Simulation summary

Formula & Symmetry & Case & Method & Remark & ω$_{max}$(Γ) [cm⁻¹] \\
\hline
OF2 & I41/amd & - & PBEsol+D3 & without LO-TO splitting & 950 \\
SrIn5 & P6/mmm & +1.12% shear strain between [11-20] and [0001] & PET-MAD-S 1.6 (machine-learned potential) & without LO-TO splitting & 134 \\
LuAgSSe & R-3m & -1.5% biaxial strain in the (11-20) plane & r2SCAN & without LO-TO splitting & 303 \\
Cs$_4$TlF$_5$ & I4 & - & PBEsol & without LO-TO splitting & 211 \\
Si$_3$Sn & C2/m & - & PBEsol & without LO-TO splitting & 470 \\
CaLaRu$_2$Sn$_2$ & P4mm & - & r2SCAN & without LO-TO splitting & 216 \\
Pt2Si & P-62m & - & r2SCAN & without LO-TO splitting & 390 \\
CuSnAs & P6$_3$mc & - & r2SCAN & without LO-TO splitting & 220 \\